Calculated properties

According to HISS, SrAg₂GeSi [I4mm] has a calculated energy band gap of 0.00 eV.
At the HISS level, the Li₂CaBr₄ (1 1 0) surface [C2/m] (12.1 Å thick film) shows a calculated energy band gap of 6.16 eV.
At the DFT-HSE06 level, the (100) surface of Li4OBr2 [I4/mmm] (9.7 Å film) shows a calculated energy band gap of 5.02 eV.
According to DFT-r2SCAN, the (0001) surface of NiGeO3 [R-3] (18.2 Å film) has a calculated energy band gap of 1.90 eV.